| Crystal | Space group | System | Theory | Remark | Result |
|---|---|---|---|---|---|
| ZrNi$_3$Ge$_2$(10-10) | P6$_3$/mmc, no. 194 | 10.3 Å film | MS-PBEl | - | density of states within about 0.2 eV of the Fermi level 0.707 states/eV per atom |
| ScAgZn$_2$(110) | Fm-3m, no. 225 | 4.5 Å film | HSE06 | - | density of states within about 0.2 eV of the Fermi level 0.448 states/eV per atom |
| Zr$_2$RuGe$_2$(100) | P4/mbm, no. 127 | 9.7 Å film | HSE06 | - | density of states within about 0.2 eV of the Fermi level 0.544 states/eV per atom |
| AgCu$_8$(0001) | R-3, no. 148 | 18.8 Å film | BLYP | - | density of states within about 0.2 eV of the Fermi level 0.295 states/eV per atom |
| Pd$_2$AgSb | - | (110) film, about 9 Å thick (on the ordered crystal's own axes), with Cu for the outermost Ag | HSE06 | doubtful | density of states within about 0.2 eV of the Fermi level 0.403 states/eV per atom |
| Y4Pd2Ag | R-3m | - | BLYP | - | density of states within about 0.2 eV of the Fermi level 0.812 states/eV per atom |
| Y$_2$IrNi(010) | P2$_1$/m, no. 11 | 6.1 Å film | HISS+SOC | - | density of states within about 0.2 eV of the Fermi level 0.581 states/eV per atom |
| NbCo2Cu | Fm-3m | (110) surface, 4.1 Å film | PBEsol | - | density of states within about 0.2 eV of the Fermi level 1.059 states/eV per atom |
| WSi$_3$C$_4$(010) | Cm, no. 8 | 7.7 Å film | SG4 | - | density of states within about 0.2 eV of the Fermi level 0.281 states/eV per atom |
| Zr$_2$TiVN$_4$(11-20) | R3m, no. 160 | 7.7 Å film | r²SCAN | - | density of states within about 0.2 eV of the Fermi level 0.506 states/eV per atom |
| Ta$_3$Mo$_2$Rh | - | (010) film, about 13 Å thick ({110} on the underlying cubic axes), with W for the outermost Mo | HSE06 | - | density of states within about 0.2 eV of the Fermi level 0.553 states/eV per atom |
| Ti$_3$Au$_5$ | P4/mmm, no. 123 | - | PBEsol+SOC | - | density of states within about 0.2 eV of the Fermi level 0.892 states/eV per atom; largest spin moment on one atom 0.254 μB; largest orbital moment on one atom, in size 0.008 μB |
| SrPd$_2$In | P6$_3$/mmc, no. 194 | - | LDA (VWN) | - | density of states within about 0.2 eV of the Fermi level 0.480 states/eV per atom |
| Y$_5$NiAu$_4$(110) | P4/mmm, no. 123 | 5.0 Å film | r²SCAN | - | density of states within about 0.2 eV of the Fermi level 0.950 states/eV per atom |
| CoPdNi2 | P4/mmm | (110) surface, 5.4 Å film | HSE06 | doubtful: the run may have ended in a false, metastable or unconverged electronic or spin state | density of states within about 0.2 eV of the Fermi level 0.248 states/eV per atom; spin polarisation near the Fermi level -0.32 %; largest spin moment on one atom 2.339 μB |
| Y$_2$Pd$_2$Ga | P4/mbm, no. 127 | - | r2SCAN+D3(BJ)-ATM | doubtful | density of states within about 0.2 eV of the Fermi level 0.456 states/eV per atom |